rev-vdW-DF2 run on YFBr2 in #194, 2D sheet, 1-layer finished: VBM depth below vacuum = 7.60 eV
r2SCAN meta-GGA run on KPF6 in R-3, (11-20) surface, 11.0 Å film finished: VBM depth below vacuum = 9.66 eV
DFT (PBEsol) run on (010) BaSr2FeO5 surface in #71, 5.8 Å slab finished: VBM depth below vacuum = 4.87 eV
TASK run on Bi2STeI2 in #6, 2D sheet, 2 ML (remark: doubtful) finished: VBM depth below vacuum = 6.46 eV
r2SCAN meta-GGA run on (010) CdSnZnO3 surface in #11, 6.6 Å slab finished: VBM depth below vacuum = 5.07 eV
DFT-LDA run on YWN3 in Ama2, (100) surface, 3.7 Å film finished: VBM depth below vacuum = 4.36 eV
r²SCAN+D3(BJ) run on CsNa2Bi in Fm-3m, (110) surface, 11.5 Å film finished: VBM depth below vacuum = 2.36 eV
HSE06 hybrid DFT run on (010) Sr5CaO6 surface in #12, 16.1 Å slab finished: VBM depth below vacuum = 3.82 eV
HSE06 hybrid DFT run on Na2Li2PbSb2, (10-11) surface slab, roughly 8 angstroms thick, using the ordered phase's crystallographic axes, outermost lithium atoms replaced by silver finished: VBM depth below vacuum = 4.07 eV
HSE12 run on ZnWO4, (001) surface slab, t_film ≈ 8 Å, surface ∥ parent {101}_tet, S replacing the outermost O finished: VBM depth below vacuum = 7.52 eV
PBEsol+D3 run on Be2CdSe3 in Fdd2, (010) surface, 17.4 Å film finished: VBM depth below vacuum = 5.71 eV
r²SCAN+D4+SOC run on (11-20) ordered MgS0.5Te0.5 surface in #160, 10.6 Å slab finished: VBM depth below vacuum = 5.66 eV
HSE06 hybrid DFT run on RbPtO6I in P312, (11-20) surface, 5.2 Å film finished: VBM depth below vacuum = 7.07 eV
DFT-LDA run on (100) RbMoPO5Cl surface in #129, 6.5 Å slab finished: VBM depth below vacuum = 4.46 eV
AM05 run on (11-20) ordered Sc0.2In0.6Ga0.2N surface in #160, 5.2 Å slab finished: VBM depth below vacuum = 4.38 eV
HSE12 run on (100) Al6AsSb5 surface in #5, 19.3 Å slab finished: VBM depth below vacuum = 5.46 eV
r2SCAN meta-GGA run on CdHg2STe2 in Imm2, (100) surface, 8.9 Å film finished: VBM depth below vacuum = 5.33 eV
DFT (PBEsol) run on (110) Cs2TlMnCl6 surface in #225, 7.5 Å slab finished: VBM depth below vacuum = 5.37 eV
r2SCAN meta-GGA run on (100) Zn3Se2Te surface in #119, 4.1 Å slab finished: VBM depth below vacuum = 5.64 eV
r²SCAN+SOC run on NbW2AlN4 in P3m1, (11-20) surface, 6.0 Å film finished: VBM depth below vacuum = 3.68 eV
HSE06 hybrid DFT run on (100) Zn2GaNO2 surface in #36, 4.8 Å slab finished: VBM depth below vacuum = 6.10 eV
r2SCAN meta-GGA run on (010) BaAgBiSe3 surface in #11, 6.4 Å slab finished: VBM depth below vacuum = 4.73 eV
DFT (PBEsol) run on (100) ordered PbS0.2Se0.8 surface in #87, 9.6 Å slab finished: VBM depth below vacuum = 4.57 eV
HSE03 run on MgHgSe2 in Cm, (010) surface, 8.6 Å film finished: VBM depth below vacuum = 6.29 eV
rVV10 run on SnTeS4 in #31, 2D sheet, 2 ML finished: VBM depth below vacuum = 6.19 eV
r2SCAN meta-GGA run on (100) ordered Sn0.8Ge0.2Te surface in #79, 9.8 Å slab finished: VBM depth below vacuum = 4.58 eV
r2SCAN meta-GGA run on (010) Cu2HfS3 surface in #11, 7.3 Å slab finished: VBM depth below vacuum = 5.29 eV
HSE06 hybrid DFT run on CuMoO4-III in P-1, (001) surface, 17.4 Å film (remark: not the ground state) finished: VBM depth below vacuum = 8.01 eV
HSE06 hybrid DFT run on (100) Li5CuO4 surface in #2, 9.9 Å slab finished: VBM depth below vacuum = 5.41 eV
SCAN+rVV10 run on (11-20) ordered Ga0.4Al0.6P0.2As0.8 surface in #160, 8.0 Å slab finished: VBM depth below vacuum = 5.53 eV
DFT (PBEsol) run on CsMgBi in P4/nmm, (100) surface, 12.5 Å film finished: VBM depth below vacuum = 3.21 eV
DFT (PBEsol) run on (100) Tl2HgGeTe4 surface in #121, 12.5 Å slab finished: VBM depth below vacuum = 4.97 eV